DFT results

Compound  Case  Theory  Remark  Electromechanical coupling coefficient k_t² [%]
(Mg, Si)-codoped w-GaN with Mg on 8.33% and Si on 8.33% of cation sites  (0001) layer biaxially strained by +2%, one Ga40Mg4Si4N48 quasirandom cell, no configurational averaging  PBEsol  not checked against measurements  3.3
wurtzite GaN alloyed with Fe at 16.7% of the cation sites  zero external stress, random alloy modelled by one Ga40Fe8N48 SQS  HSE06  not checked against measurements; an electronic state is unsure  1.6
wurtzite ZnO with Ga on 12.5% of the cation sites and compensating vacancies on 6.25% of the cation sites  stress-free, one quasi-random Zn39Ga6O48 cell  PBEsol  not checked against measurements  8.7